Relaxed structures from a DFT study of interstitial Na at the threading mixed (a+c) dislocation in AlN (P63mc)

They can include metastable forms and reference structures, such as a clean host or a free molecule. Learned potentials proposed many of the starting structures, and made any amorphous part.

The defect in the dipole's cell (Al336N336Na, charge -1), relaxed in r2SCAN:
673
Lattice="18.421 -18.8895 1.8583 18.7425 18.8895 -2.6399 0 0 9.9566" pbc="T T T"
N 21.318 8.985 -1.516
N 22.905 11.656 -1.527
Al 27.487 7.234 -1.397
N 16.733 11.742 -1.444
N 19.848 11.699 -1.399
Al 25.94 9.853 -1.257
Al 13.509 9.938 -1.175
N 18.54 14.423 -1.178
N 21.596 14.377 -1.245
N 15.452 14.493 -1.187
Al 24.434 7.208 -1.074
Al 26.067 4.576 -1.044
Al 15.112 7.207 -1.006
Al 22.878 9.873 -0.986
Al 24.469 12.521 -1
Al 18.258 7.22 -0.883
Al 21.366 7.205 -0.907
Al 16.662 9.927 -0.929
Al 19.791 9.899 -0.875
Al 15.183 12.669 -0.874
N 20.422 17.105 -0.927
N 17.346 17.169 -0.884
Al 27.887 2.02 -0.778
Al 16.83 4.521 -0.804
Al 19.952 4.524 -0.775
Al 23.031 4.523 -0.848
Al 18.319 12.608 -0.752
Al 21.418 12.573 -0.795
Al 24.834 1.85 -0.696
Al 34.531 1.044 -0.58
Al 31.401 1.266 -0.644
Al 18.67 1.825 -0.59
Al 21.756 1.824 -0.621
Al 26.662 -0.817 -0.457
Al 17.029 15.345 -0.493
Al 20.113 15.291 -0.524
N 31.88 4.697 -0.27
Al 18.93 18.018 -0.219
Al 9.445 0.455 -0.067
Al 33.416 3.723 -0.061
N 7.093 4.404 -0.015
Al 6.562 0.779 0.069
Al 3.51 0.871 0.089
Al 13.175 -3.681 0.239
Al 28.64 -3.458 0.152
N 28.981 4.642 0.344
N 8.822 7.069 0.281
Al 5.43 3.534 0.398
N 10.377 9.845 0.398
N 10.374 4.259 0.473
N 27.439 7.249 0.483
N 8.728 -4.671 0.648
Al 8.62 3.428 0.602
N 11.962 7.098 0.637
N 25.899 9.881 0.628
Al 11.766 -6.375 0.719
Al 30.416 -6.216 0.666
N 30.56 -4.26 0.722
Al 7.184 6.193 0.692
N 13.538 9.895 0.741
N 7.179 -7.279 0.806
Al 30.558 3.879 0.753
N 26.052 4.559 0.837
N 24.413 7.212 0.812
Al 29.018 6.397 0.906
N 15.131 7.182 0.907
N 22.854 9.89 0.906
N 24.419 12.561 0.887
Al 10.255 -9.024 0.989
Al 10.279 -3.875 1.014
N 32.693 -1.529 1.036
N 13.674 4.407 0.956
N 23.036 4.514 1.044
Al 10.358 6.114 1.029
N 18.268 7.214 1.022
N 21.363 7.205 0.989
N 16.669 9.929 0.982
N 19.783 9.909 1.024
N 15.163 12.667 1.032
N 27.924 1.952 1.106
N 16.85 4.496 1.103
N 19.967 4.511 1.125
Al 27.472 9.004 1.054
N 21.383 12.6 1.102
Al 8.748 -6.418 1.218
N 5.842 -4.579 1.188
Al 32.318 -3.394 1.208
N 24.844 1.835 1.2
Al 11.932 8.957 1.167
N 18.297 12.626 1.151
N 29.556 -0.567 1.323
N 34.518 1.063 1.321
N 31.409 1.391 1.253
N 12.497 1.612 1.326
N 15.597 1.766 1.307
N 18.688 1.806 1.311
N 21.77 1.809 1.279
Al 25.982 6.345 1.315
N 26.612 -0.814 1.432
Al 27.627 3.745 1.396
Al 13.555 6.256 1.407
Al 24.41 8.984 1.383
Al 13.555 11.722 1.357
N 20.051 15.33 1.372
N 16.955 15.374 1.399
N 7.806 -1.972 1.512
N 20.495 -0.9 1.507
N 23.566 -0.892 1.475
Al 12.154 3.442 1.534
Al 22.925 6.31 1.546
Al 15.085 9.011 1.458
N 4.748 -1.835 1.631
N 11.317 -1.333 1.635
N 14.342 -0.992 1.632
N 17.42 -0.913 1.557
Al 24.607 3.64 1.63
Al 16.714 6.316 1.595
Al 19.836 6.318 1.636
Al 18.222 9.021 1.595
Al 21.332 8.994 1.566
Al 16.694 11.741 1.639
Al 22.916 11.653 1.562
N 22.326 -14.389 1.721
N 19.216 -14.328 1.747
Al 7.398 -3.752 1.747
N 19.212 -3.608 1.734
N 22.284 -3.612 1.689
N 25.357 -3.593 1.689
Al 34.299 -0.775 1.701
Al 15.315 3.587 1.71
Al 21.54 3.617 1.742
Al 19.834 11.693 1.681
N 18.879 18.063 1.678
Al 31.319 -0.53 1.806
N 9.416 0.486 1.796
Al 26.444 1.008 1.839
Al 18.444 3.619 1.768
N 33.388 3.792 1.808
Al 21.564 14.36 1.838
Al 15.265 14.498 1.806
N 16.158 -14.257 1.912
N 20.927 -11.686 1.874
N 24.069 -11.747 1.921
N 22.532 -9.026 1.915
N 20.915 -6.316 1.854
N 24.03 -6.329 1.869
N 16.158 -3.63 1.858
Al 23.351 0.924 1.909
Al 29.558 1.344 1.892
Al 18.472 14.404 1.887
Al 18.861 -17.963 1.988
N 17.833 -11.64 1.984
N 25.67 -9.053 2.019
N 19.419 -8.991 1.954
N 17.829 -6.305 1.954
N 27.175 -6.311 2.001
Al 4.418 -3.643 2.01
N 28.396 -3.434 1.996
N 6.569 0.818 1.959
Al 14.121 0.838 2.006
N 3.525 0.899 1.987
Al 17.185 0.903 1.981
Al 20.265 0.913 1.956
N 16.337 -8.976 2.137
N 13.147 -3.757 2.105
Al 22.067 -1.796 2.146
Al 25.149 -1.765 2.124
Al 28.208 -1.585 2.131
Al 33.036 2.007 2.061
Al 20.381 17.081 2.145
Al 20.735 -15.293 2.234
N 14.771 -6.339 2.188
Al 18.995 -1.797 2.191
Al 11.174 0.524 2.179
Al 17.298 17.136 2.187
Al 17.673 -15.238 2.327
N 14.768 -11.599 2.264
Al 23.852 -4.503 2.34
Al 15.933 -1.821 2.277
Al 9.488 -1.482 2.342
Al 6.356 -1.017 2.297
N 5.452 3.568 2.305
Al 22.466 -12.621 2.426
Al 17.719 -4.504 2.444
Al 20.773 -4.506 2.35
Al 26.914 -4.468 2.409
Al 12.894 -1.968 2.398
Al 3.263 -0.922 2.369
Al 19.371 -12.576 2.463
Al 20.97 -9.905 2.506
Al 24.085 -9.943 2.536
N 13.264 -8.972 2.46
Al 19.388 -7.2 2.514
Al 22.479 -7.219 2.466
Al 25.607 -7.223 2.546
N 30.387 -6.368 2.516
N 8.637 3.436 2.495
N 30.421 3.728 2.521
Al 17.893 -9.877 2.624
N 11.714 -6.343 2.598
N 7.206 6.206 2.601
Al 16.316 -12.529 2.661
N 11.724 -11.596 2.686
Al 27.222 -9.984 2.714
Al 16.336 -7.202 2.694
Al 14.71 -4.551 2.655
Al 30.319 -4.389 2.746
Al 8.196 1.595 2.658
Al 5.117 1.741 2.674
Al 2.037 1.804 2.689
Al 28.735 -7.217 2.812
N 10.15 -3.66 2.784
Al 31.963 4.612 2.84
N 28.957 6.361 2.787
N 8.808 8.879 2.774
Al 14.837 -9.852 2.893
N 10.204 -8.997 2.87
N 27.424 8.978 2.938
Al 13.293 -7.21 3.02
N 10.41 6.112 2.953
Al 13.297 -12.474 3.064
N 8.692 -6.362 3.096
Al 11.705 -4.557 3.114
N 32.181 -3.43 3.11
Al 7.093 4.366 3.05
N 11.958 8.944 3.089
N 25.927 6.315 3.201
N 13.549 11.761 3.248
Al 11.786 -9.856 3.281
N 27.525 3.678 3.261
N 13.584 6.24 3.318
Al 8.787 7.059 3.349
N 24.373 8.968 3.271
N 12.138 3.448 3.427
N 22.885 6.287 3.441
N 15.099 9.016 3.37
Al 10.264 -7.252 3.464
N 24.542 3.603 3.522
Al 29.101 4.612 3.471
N 16.711 6.303 3.5
N 19.812 6.302 3.536
N 18.219 9.024 3.498
N 21.314 8.988 3.462
Al 10.323 9.835 3.495
N 22.902 11.657 3.452
N 16.705 11.771 3.549
N 7.295 -3.664 3.612
N 34.238 -0.759 3.581
N 15.296 3.564 3.617
N 21.493 3.588 3.641
Al 10.41 4.289 3.558
Al 27.488 7.231 3.582
N 19.84 11.704 3.581
N 31.291 -0.551 3.677
N 26.391 0.973 3.743
N 18.41 3.594 3.671
Al 11.943 7.118 3.697
Al 25.939 9.852 3.722
N 21.591 14.379 3.73
N 15.379 14.586 3.745
Al 8.845 -4.628 3.767
N 23.299 0.89 3.811
N 29.511 1.3 3.778
Al 13.496 9.937 3.812
N 18.527 14.432 3.785
N 18.87 -17.937 3.89
Al 7.224 -7.261 3.905
N 4.346 -3.596 3.9
N 14.094 0.802 3.901
N 17.149 0.869 3.88
N 20.219 0.88 3.857
N 33.019 2.046 3.938
Al 26.065 4.58 3.933
Al 24.433 7.209 3.904
N 22.019 -1.828 4.048
N 25.101 -1.793 4.032
N 28.164 -1.606 4.006
Al 13.65 4.456 4.017
Al 15.11 7.208 3.974
Al 16.649 9.943 4.048
Al 22.876 9.874 3.992
Al 24.468 12.521 3.978
N 20.421 17.11 4.046
N 20.749 -15.268 4.136
N 18.948 -1.831 4.09
Al 32.625 -1.701 4.081
N 11.154 0.553 4.053
Al 23.028 4.526 4.13
Al 18.254 7.226 4.095
Al 21.364 7.208 4.072
Al 19.786 9.903 4.103
Al 15.14 12.736 4.098
N 17.35 17.193 4.092
N 17.673 -15.214 4.22
N 20.725 -4.533 4.249
N 23.793 -4.53 4.247
N 15.89 -1.861 4.173
N 9.43 -1.377 4.242
N 6.298 -0.961 4.199
Al 27.878 2.023 4.189
Al 16.828 4.522 4.174
Al 19.949 4.527 4.203
Al 18.311 12.619 4.226
Al 21.415 12.575 4.183
N 22.474 -12.601 4.328
Al 5.848 -4.599 4.287
N 17.668 -4.535 4.336
N 26.8 -4.517 4.285
N 12.873 -2.024 4.276
N 3.207 -0.873 4.267
Al 31.389 1.237 4.314
Al 24.819 1.863 4.282
N 19.366 -12.559 4.359
N 20.958 -9.901 4.404
N 24.086 -9.944 4.442
N 19.354 -7.212 4.41
N 22.454 -7.232 4.367
Al 29.557 -0.508 4.442
Al 34.485 0.984 4.378
Al 12.498 1.682 4.396
Al 15.581 1.799 4.382
Al 18.666 1.827 4.388
Al 21.747 1.827 4.358
Al 20.112 15.295 4.448
N 16.297 -12.508 4.546
N 17.867 -9.872 4.516
N 25.583 -7.246 4.455
N 14.644 -4.589 4.538
N 29.778 -4.569 4.54
Al 26.581 -0.766 4.54
N 8.146 1.661 4.549
Al 17.036 15.364 4.466
Al 17.383 -17.026 4.618
N 16.288 -7.217 4.582
Al 28.266 -3.443 4.614
Al 7.748 -2.044 4.612
Al 17.403 -0.888 4.636
Al 20.472 -0.881 4.587
Al 23.539 -0.87 4.554
N 1.994 1.848 4.588
N 5.077 1.79 4.572
N 28.674 -7.291 4.7
Al 4.71 -1.865 4.709
Al 11.286 -1.212 4.731
Al 14.328 -0.948 4.709
N 31.873 4.669 4.705
Al 19.247 -14.369 4.831
Al 22.342 -14.42 4.796
N 14.795 -9.86 4.778
Al 19.194 -3.592 4.817
Al 22.249 -3.595 4.774
Al 25.295 -3.565 4.806
Al 18.94 18.027 4.763
N 13.252 -12.493 4.94
N 13.234 -7.238 4.903
Al 20.903 -6.306 4.931
Al 24 -6.314 4.937
Al 16.155 -3.604 4.946
Al 9.442 0.455 4.912
Al 33.414 3.698 4.912
Al 16.212 -14.307 5.004
Al 24.062 -11.759 4.991
Al 20.939 -11.702 4.954
Al 19.428 -8.991 5.037
Al 22.524 -9.025 4.991
Al 17.832 -6.294 5.039
N 11.619 -4.638 4.981
Al 6.558 0.78 5.048
N 7.093 4.409 4.966
Al 17.865 -11.659 5.071
Al 25.647 -9.049 5.087
Al 27.109 -6.269 5.071
Al 3.502 0.87 5.067
N 11.738 -9.879 5.162
Al 16.363 -8.978 5.227
Al 13.173 -3.681 5.218
N 10.205 -7.283 5.343
Al 14.791 -6.322 5.284
Al 30.228 -6.34 5.266
N 29.009 4.615 5.333
N 8.825 7.085 5.267
Al 14.823 -11.628 5.361
Al 5.429 3.536 5.377
N 10.381 9.894 5.41
N 10.374 4.264 5.453
N 27.446 7.239 5.461
Al 13.307 -8.988 5.556
N 8.726 -4.671 5.627
Al 8.62 3.432 5.583
N 11.962 7.111 5.615
N 25.903 9.876 5.606
Al 11.765 -6.377 5.698
Al 7.187 6.202 5.674
N 13.518 9.947 5.727
Al 11.786 -11.628 5.785
N 7.177 -7.279 5.785
Al 30.579 3.804 5.752
N 26.054 4.558 5.814
N 24.416 7.21 5.791
N 13.674 4.413 5.934
Al 29.027 6.379 5.88
N 15.125 7.197 5.885
N 22.856 9.887 5.884
N 24.424 12.558 5.865
Al 10.255 -9.026 5.969
Al 10.278 -3.877 5.993
N 32.735 -1.45 5.985
N 23.037 4.513 6.023
Al 10.36 6.123 6.008
N 18.266 7.216 5.999
N 21.364 7.204 5.967
Al 27.476 8.996 6.031
N 16.665 9.938 5.954
N 19.784 9.906 6.002
N 15.163 12.732 6.012
N 27.923 1.949 6.077
N 16.848 4.5 6.082
N 19.966 4.512 6.103
Al 11.93 8.976 6.146
N 18.309 12.629 6.131
N 21.39 12.598 6.08
Al 8.748 -6.419 6.196
N 5.84 -4.578 6.166
Al 30.11 -3.997 6.244
N 31.386 1.465 6.204
N 24.846 1.835 6.182
N 29.566 -0.528 6.319
N 34.515 1.099 6.28
N 12.497 1.614 6.304
N 15.597 1.767 6.285
N 18.687 1.807 6.29
N 21.77 1.809 6.258
Al 25.985 6.342 6.293
Al 13.494 11.807 6.27
N 20.105 15.333 6.346
N 26.611 -0.802 6.431
Al 27.629 3.74 6.368
Al 13.554 6.263 6.386
Al 15.077 9.033 6.433
Al 24.412 8.982 6.361
N 17.116 15.396 6.365
N 17.335 -16.988 6.511
N 28.373 -3.38 6.549
N 7.805 -1.971 6.49
N 17.42 -0.913 6.536
N 20.495 -0.901 6.488
N 23.565 -0.891 6.453
Al 12.154 3.444 6.512
Al 22.926 6.309 6.525
Al 21.334 8.992 6.545
Al 22.921 11.649 6.54
Al 32.481 -3.216 6.555
N 4.747 -1.834 6.608
N 11.316 -1.332 6.613
N 14.341 -0.992 6.611
Al 24.61 3.64 6.611
Al 16.711 6.322 6.573
Al 19.834 6.319 6.613
Al 18.219 9.024 6.571
Al 16.691 11.745 6.601
N 22.323 -14.389 6.7
N 19.209 -14.336 6.725
Al 7.397 -3.751 6.725
N 19.213 -3.609 6.715
N 22.29 -3.612 6.676
N 25.383 -3.582 6.713
Al 34.329 -0.725 6.682
Al 15.315 3.589 6.689
Al 18.443 3.62 6.746
Al 21.541 3.617 6.721
Al 19.84 11.686 6.658
N 18.923 18.077 6.659
N 20.915 -6.317 6.832
N 24.029 -6.324 6.844
N 16.158 -3.63 6.838
Al 31.337 -0.507 6.769
N 9.416 0.487 6.775
Al 26.45 1.014 6.833
N 33.385 3.807 6.786
Al 21.595 14.356 6.817
N 16.152 -14.269 6.888
N 20.926 -11.688 6.853
N 24.071 -11.742 6.901
N 19.418 -8.992 6.933
N 22.533 -9.025 6.894
N 17.828 -6.306 6.933
N 6.569 0.82 6.937
Al 20.266 0.913 6.935
Al 23.353 0.925 6.889
Al 29.552 1.352 6.885
Al 18.56 14.399 6.875
Al 15.523 14.534 6.88
Al 18.843 -17.973 6.966
N 17.83 -11.644 6.962
N 25.676 -9.036 7
N 27.169 -6.25 6.986
Al 4.417 -3.643 6.986
Al 14.121 0.839 6.984
N 3.525 0.902 6.965
Al 17.185 0.904 6.96
Al 33.034 2.026 7.048
N 16.335 -8.979 7.115
N 13.148 -3.757 7.084
Al 22.071 -1.795 7.129
Al 25.155 -1.753 7.116
Al 28.24 -1.613 7.051
Al 20.409 17.081 7.127
Al 20.731 -15.296 7.212
N 14.766 -11.609 7.244
N 14.771 -6.341 7.167
N 30.329 -6.159 7.197
Al 18.996 -1.798 7.171
Al 11.175 0.525 7.157
Al 17.354 17.155 7.166
Al 17.663 -15.256 7.3
Al 20.779 -4.507 7.331
Al 23.876 -4.502 7.327
Al 15.934 -1.821 7.256
Al 9.488 -1.481 7.319
Al 6.357 -1.016 7.275
Al 3.265 -0.92 7.346
N 5.454 3.572 7.283
Al 19.368 -12.581 7.441
Al 22.467 -12.619 7.405
N 13.264 -8.975 7.439
Al 22.484 -7.216 7.443
Al 17.721 -4.505 7.423
Al 27.051 -4.397 7.392
Al 12.894 -1.968 7.377
Al 20.971 -9.905 7.484
Al 24.091 -9.934 7.513
Al 19.389 -7.201 7.493
Al 25.623 -7.196 7.518
N 8.639 3.44 7.474
N 30.422 3.735 7.53
Al 16.314 -12.538 7.639
Al 17.892 -9.88 7.602
N 11.715 -6.345 7.576
Al 14.71 -4.552 7.633
Al 8.197 1.597 7.636
N 7.215 6.221 7.581
N 11.727 -11.603 7.663
Al 27.228 -9.956 7.705
Al 16.336 -7.204 7.673
Al 28.798 -7.095 7.742
Al 5.118 1.744 7.651
Al 2.039 1.808 7.667
N 10.207 -9.001 7.849
N 10.153 -3.662 7.762
Al 31.961 4.628 7.821
N 28.955 6.366 7.761
Al 14.835 -9.858 7.871
N 10.415 6.121 7.93
N 27.424 8.979 7.915
Al 13.294 -12.496 8.038
Al 13.294 -7.213 7.998
Al 7.096 4.374 8.028
N 8.695 -6.365 8.074
Al 11.707 -4.559 8.091
N 11.978 8.953 8.062
N 27.523 3.668 8.235
N 25.929 6.312 8.18
N 24.374 8.967 8.25
N 13.572 11.787 8.225
Al 11.788 -9.863 8.259
N 13.585 6.243 8.297
Al 8.8 7.081 8.324
N 15.108 9.016 8.341
Al 10.266 -7.255 8.442
N 32.708 -3.144 8.362
N 12.138 3.45 8.404
Al 29.087 4.622 8.442
N 22.888 6.284 8.419
Al 10.379 9.903 8.447
N 24.547 3.595 8.503
Al 10.411 4.294 8.534
N 16.713 6.302 8.477
N 19.815 6.299 8.513
N 18.227 9.014 8.475
Na 30.977 -4.406 8.582
N 7.302 -3.665 8.589
N 34.356 -0.644 8.571
N 31.361 -0.494 8.639
N 15.296 3.565 8.595
N 18.412 3.593 8.65
N 21.496 3.585 8.62
Al 8.85 -4.63 8.744
N 26.418 0.951 8.733
Al 11.945 7.125 8.676
N 20.226 0.878 8.836
N 23.311 0.883 8.79
N 29.52 1.297 8.772
N 18.869 -17.93 8.867
Al 7.228 -7.265 8.882
N 4.366 -3.596 8.876
N 14.096 0.802 8.879
N 17.152 0.869 8.858
N 33.034 2.077 8.934
N 22.043 -1.829 9.029
N 25.147 -1.797 9.016
N 28.282 -1.734 8.983
N 11.156 0.553 9.031
Al 13.65 4.457 8.995
N 20.751 -15.264 9.113
N 18.959 -1.832 9.068
Al 32.785 -1.513 9.113
N 17.673 -15.204 9.193
N 20.756 -4.53 9.229
N 23.884 -4.527 9.227
N 15.894 -1.86 9.151
N 9.434 -1.378 9.22
N 6.307 -0.961 9.177
N 3.226 -0.871 9.245
N 19.369 -12.555 9.336
N 22.479 -12.595 9.306
N 22.478 -7.222 9.348
Al 5.86 -4.602 9.264
N 17.68 -4.533 9.315
N 27.139 -4.441 9.342
N 12.876 -2.024 9.254
N 20.965 -9.895 9.382
N 24.101 -9.929 9.42
N 19.364 -7.209 9.388
N 25.643 -7.211 9.433
Al 29.611 -0.53 9.395
Al 12.499 1.683 9.374
Al 15.583 1.799 9.36
N 16.299 -12.503 9.524
N 17.871 -9.869 9.493
N 14.648 -4.588 9.516
Al 23.57 -0.876 9.535
N 8.149 1.661 9.527
N 5.083 1.791 9.55
Al 17.384 -17.012 9.593
N 27.26 -9.964 9.617
N 16.292 -7.214 9.56
Al 7.754 -2.046 9.59
Al 17.409 -0.889 9.614
Al 20.487 -0.885 9.565
N 2.007 1.854 9.566
N 28.869 -7.122 9.696
Al 22.297 -3.598 9.746
Al 4.722 -1.867 9.687
Al 11.289 -1.212 9.709
Al 14.331 -0.948 9.687
Al 19.248 -14.364 9.808
Al 22.344 -14.416 9.774
N 14.797 -9.856 9.755
Al 19.211 -3.592 9.794
Al 25.429 -3.566 9.756
N 13.251 -12.486 9.916
Al 20.942 -11.698 9.931
N 13.236 -7.237 9.881
Al 20.917 -6.304 9.91
Al 24.033 -6.309 9.92
Al 16.162 -3.604 9.923
Al 16.213 -14.301 9.982
Al 24.067 -11.75 9.969
Al 17.868 -11.655 10.049
Al 19.433 -8.988 10.014
Al 22.532 -9.019 9.968
Al 17.838 -6.293 10.017
N 11.62 -4.636 9.959
N 11.739 -9.877 10.14
Al 25.663 -9.031 10.067
Al 27.201 -6.262 10.052
Al 16.365 -8.975 10.204
Al 14.823 -11.623 10.336
N 10.206 -7.283 10.321
Al 14.794 -6.321 10.261
Al 13.308 -8.986 10.533
Al 11.784 -11.625 10.762
N 17.366 -16.954 11.491
